Simulation summary

Formula & Space group & Case & Method & Remark & Result \\
\hline
GeBiSb$_3$Te$_7$ & P3m1, #156 & -2.4% biaxial strain in the (0001) plane & GGA-PBE & doubtful: the gap is so narrow that the bands may be crossed or inverted & calculated band gap 0.14 eV \\
Cu$_2$CdSnO$_4$ & P-3m1, #164 & -3% uniaxial strain along [1-100], other dimensions held & GGA-PBEsol & - & avg. NN distance r$_{NN}$ 1.886 Å; shortest Sn–X distance (X in the first shell) 2.178 Å; longest Sn bond length in the first coordination shell 2.198 Å \\